First-principles data

Pt4NiAlCo4 (Cmmm) by PET-OMat-S (machine-learned potential) (remark: doubtful: the cell and its end members may not have kept one structure) => energy relative to the composition-weighted average of Pt4NiAl5 and Pt4NiCo5 in their Cmmm forms -11.71 meV per atom